First-principles data

B1 HfN, uniaxial strain ε = -2% along [001] / SevenNet-0 (machine-learned potential) (remark: without LO-TO splitting) / highest zone-center phonon frequency 383 cm⁻¹
InAlSb2 (#115), at 4 gigapascals / DFT (LDA) (remark: without LO-TO splitting) / highest zone-center phonon frequency 338 cm⁻¹